{"compound": "non-crystalline In–Ga–Zn oxide with [In]:[Ga]:[Zn] = 4:1:1", "system": "In atom (bonded to 5 O; 3.74 Å from the defect) at an O vacancy (charge 0; the missing O was bonded to 3 In; nearest metals In at 1.5 Å, In at 1.9 Å, In at 2.9 Å, In at 3.5 Å and In at 3.7 Å)", "method": "LAK on r2SCAN geometries", "remark": "such values missed their lab check, which had only other elements; a learned potential made the glass; the structure isn't a minimum in HSE06", "C_Q(¹¹⁵In) [MHz]": 153}
{"compound": "clean (100) surface of TiN", "system": "reaction TiCl4 → TiCl3* + Cl* at a full inhibitor layer of acetylacetone (enol) (bound by Hacac → C5H7O2* + ½ H2; 3.4 per nm²), surface cell area 1.78 nm²", "method": "r2SCAN+rVV10", "remark": "not checked against measurements; the adsorbed precursor is ionized, so this holds only at about one per cell", "Ea from the adsorbed state [eV]": 1.37}